Calculated properties

## LaPb$_3$O (space group Cmcm)
r2SCAN results
magnetization M: 0.0 μ_B/atom

## NaSrBi (space group P$\bar{6}$2m)
r²SCAN, quasi-harmonic to first order results
r2SCAN-calculated average linear thermal expansivity at T = 300 K: 19.8 ppm/°C
r2SCAN-calculated mean Grüneisen constant at 300 K: 1.37
isochoric temperature derivative of pressure at 300 K from r2SCAN: 1.64 MPa/K